According to r2SCAN-D4//ωB97X-D3(BJ) (ωB97X-V for some structures), the gas-phase ligand exchange MoCp(CO)2(NO) + Al(CH3)3 → Mo(CH3)(CO)2(NO) + Al(CH3)2Cp (remark: not checked against measurements; the saddle lies below the separated products) has an activation enthalpy ΔH‡ at 298 K for the singlet pathway from isolated reactants of 175.7 kJ mol⁻¹. According to PBE0-D3(BJ)//ωB97X-D3(BJ), the oxidative addition reaction IrCl(CO)₂ + CH₃CH₂I → Ir(C₂H₅)ClI(CO)₂ in the gas phase (remark: the same calculation in ωB97M-V missed its lab check on activation energies; backside and radical paths weren't searched) has an activation enthalpy ΔH‡ at 298 K for the singlet pathway from isolated reactants of 0.9 kJ mol⁻¹. At the r2SCAN-D4//ωB97X-D3(BJ) level, the gas-phase abstraction Rh(MeCp)(chd) + H → Rh(cyclo[CH2CHCHCHCHCH])(MeCp) + H2 (chd: 1,3-cyclohexadiene) (remark: the same calculation in ωB97M-V missed its lab check on activation energies) shows an enthalpy of activation at 298 K (doublet pathway, from separated reactants) of -22.3 kJ mol⁻¹. At the PW6B95-D3(BJ)//ωB97X-D3(BJ) level, the gas-phase protolysis Ta(OH)3Cl2 + H2O → Ta(OH)4Cl + HCl (remark: the same calculation in ωB97M-V missed its lab check on activation energies; the saddle lies below the separated products) shows an activation enthalpy ΔH‡ at 298 K for the singlet pathway from isolated reactants of 6.0 kJ mol⁻¹. At the CCSD(T)//ωB97X-D3(BJ) level, the gas-phase formation of ZrI₄ and HCl from ZrClI₃ and HI by protonolysis (remark: the same calculation in ωB97M-V missed its lab check on activation energies; its basis overbinds saddles with such heavy atoms, so the barrier is probably too low) shows an activation enthalpy ΔH‡ at 298 K for the singlet pathway from isolated reactants of 32.2 kJ mol⁻¹. According to PW6B95-D3(BJ)//ωB97X-D3(BJ), the gas-phase formation of Hf(PH₂)F₃ and HF from HfF₄ and PH₃ by protonolysis (remark: the same calculation in ωB97M-V missed its lab check on activation energies; the saddle lies below the separated products) has an activation enthalpy ΔH‡ at 298 K for the singlet pathway from isolated reactants of 137.0 kJ mol⁻¹. According to ωB97M-V//ωB97X-D3(BJ), the gas-phase reaction Mo(cyclo[CH2CHCHCHCHCHCH])(CO)2 + Si(OH)(NH2)3 → MoH(cyclo[CH2CHCHCHCHCHCH])(OSi(NH2)3)(CO)2 (second reactant: a molecular model of a silanol on nitride; surface modeled: silicon nitride) (remark: not checked against measurements) has an activation enthalpy ΔH‡ at 298 K for the singlet pathway from isolated reactants of 7.0 kJ mol⁻¹. According to ωB97M-V//ωB97X-D3(BJ) (ωB97X-V for some structures), the gas-phase silylation NiCl2 + SiH2Cl2 → Ni(SiHCl2)Cl + HCl (remark: not checked against measurements; the saddle lies below the separated products) has an activation enthalpy ΔH‡ at 298 K for the singlet pathway from isolated reactants of 76.5 kJ mol⁻¹. At the PW6B95-D3(BJ)//ωB97X-D3(BJ) level, SiHCl₃ + GeH₄ → SiH₂Cl₂ + GeH₃Cl (gas-phase ligand exchange) (remark: not checked against measurements) shows an activation enthalpy ΔH‡ at 298 K for the singlet pathway from isolated reactants of 186.0 kJ mol⁻¹. At the PW6B95-D3(BJ)//ωB97X-D3(BJ) level, the gas-phase ligand exchange MoF5 + SiH2I2 → MoF4I + SiH2FI (remark: not checked against measurements) shows an enthalpy of activation at 298 K (doublet pathway, from separated reactants) of 1.6 kJ mol⁻¹. At the ωB97M-V//ωB97X-D3(BJ) level, the SiH₂N(CH₃)₂ + CHF₃ abstraction channel of the gas-phase SiH₃N(CH₃)₂ + CF₃ reaction (remark: this method missed its lab check on activation energies) shows an enthalpy of activation at 298 K (doublet pathway, from separated reactants) of 10.6 kJ mol⁻¹. At the PBE0-D3(BJ)//ωB97X-D3(BJ) level, the gas-phase reaction MoH2Cp2 + Si(NH2)(OSiH3)3 → MoH(NHSi(OSiH3)3)Cp2 + H2 (second reactant: a molecular model of an amino group on oxide; surface modeled: silicon oxynitride) (remark: not checked against measurements) shows an activation enthalpy ΔH‡ at 298 K for the singlet pathway from isolated reactants of 216.6 kJ mol⁻¹. At the PW6B95-D3(BJ)//ωB97X-D3(BJ) level, GaH₂(CH₃) + SiH₄ → GaH₃ + SiH₃CH₃ (gas-phase ligand exchange) (remark: not checked against measurements) shows an activation enthalpy ΔH‡ at 298 K for the singlet pathway from isolated reactants of 104.8 kJ mol⁻¹. At the ωB97M-V//ωB97X-D3(BJ) level, the gas-phase silylation Ni(CH2CHCH2)Cp + SiHCl3 → Ni(SiCl3)Cp + CH3CHCH2 (remark: not checked against measurements; part of the path wasn't followed, so the barrier may be higher) shows an activation enthalpy ΔH‡ at 298 K for the singlet pathway from isolated reactants of 53.1 kJ mol⁻¹. At the PW6B95-D3(BJ)//ωB97X-D3(BJ) level, the gas-phase protolysis Ir(acac)3 + CH3OH → Ir(CH3O)(acac)2 + Hacac (Hacac: acetylacetone (enol), acac: acetylacetonate) (remark: the same calculation in ωB97M-V missed its lab check on activation energies; the saddle lies below the separated products) shows an activation enthalpy ΔH‡ at 298 K for the singlet pathway from isolated reactants of 87.4 kJ mol⁻¹. At the r2SCAN-D4//ωB97X-D3(BJ) level, the gas-phase reaction Sc(N(CH₃)₂)3 + Si₂H₆ → ScH(N(CH₃)₂)2 + CH₃N(CH₃)SiH₂SiH₃ (remark: not checked against measurements; the saddle lies below the separated products) shows an activation enthalpy ΔH‡ at 298 K for the singlet pathway from isolated reactants of -24.3 kJ mol⁻¹. According to r2SCAN-D4//ωB97X-D3(BJ), the oxidative addition reaction Ir(CH₂CHCH₂)(CO)₂ + CH₃OH → IrH(CH₂CHCH₂)(CH₃O)(CO)₂ in the gas phase (remark: the same calculation in ωB97M-V missed its lab check on activation energies) has an activation enthalpy ΔH‡ at 298 K for the singlet pathway from isolated reactants of 108.0 kJ mol⁻¹. According to PW6B95-D3(BJ)//ωB97X-D3(BJ), the gas-phase reaction (CH3C5H4)Rh(C6H8) + N₂H₄ → Rh(NH₂NH)(C6H8) + CH3C5H5 (MeCpH: 1-methylcyclopentadiene, chd: 1,3-cyclohexadiene) (remark: the same calculation in ωB97M-V missed its lab check on activation energies) has an activation enthalpy ΔH‡ at 298 K for the singlet pathway from isolated reactants of 152.7 kJ mol⁻¹. According to PW6B95-D3(BJ)//ωB97X-D3(BJ), the gas-phase protolysis Ti(N(CH3)2)3Cp + CH3OH → Ti(N(CH3)2)2(CH3O)Cp + HN(CH3)2 (remark: the same calculation in ωB97M-V missed its lab check on activation energies) has an activation enthalpy ΔH‡ at 298 K for the singlet pathway from isolated reactants of 14.0 kJ mol⁻¹. According to PBE0-D3(BJ)//ωB97X-D3(BJ), the gas-phase silylation Al(CH3)2Cl + Si2Cl6 → Al(SiCl3)(CH3)Cl + SiCl3CH3 (remark: not checked against measurements) has an activation enthalpy ΔH‡ at 298 K for the singlet pathway from isolated reactants of 90.3 kJ mol⁻¹. At the PW6B95-D3(BJ)//ωB97X-D3(BJ) level, the gas-phase formation of Al(C₂H₅)(CH₃O)₂ and C₂H₆ from Al(C₂H₅)₂(CH₃O) and CH₃OH by protonolysis (remark: the same calculation in ωB97M-V missed its lab check on activation energies) shows an activation enthalpy ΔH‡ at 298 K for the singlet pathway from isolated reactants of -16.9 kJ mol⁻¹. At the PBE0-D3(BJ)//ωB97X-D3(BJ) level, the gas-phase ligand exchange SiH2(CH3)(N(CH3)2) + SiH4 → SiH3N(CH3)2 + SiH3CH3 (remark: not checked against measurements) shows an activation enthalpy ΔH‡ at 298 K for the singlet pathway from isolated reactants of 240.0 kJ mol⁻¹. According to PW6B95-D3(BJ)//ωB97X-D3(BJ), the gas-phase silylation Co(Me-amd)2 + Si2H6 → Co(Me-amd)(SiH3) + SiH3N(C(CH3)(NCH3))(CH3) (Me-amd: N,N'-dimethylacetamidinate) (remark: not checked against measurements; the saddle lies below the separated products) has a ΔH‡ for the quartet channel at T = 298 K referenced to the isolated reactants of 18.7 kJ mol⁻¹. According to PW6B95-D3(BJ)//ωB97X-D3(BJ), SiH(CH₃)₃ + SiH₄ → SiH₂(CH₃)₂ + SiH₃CH₃ (gas-phase ligand exchange) (remark: not checked against measurements) has an activation enthalpy ΔH‡ at 298 K for the singlet pathway from isolated reactants of 275.3 kJ mol⁻¹.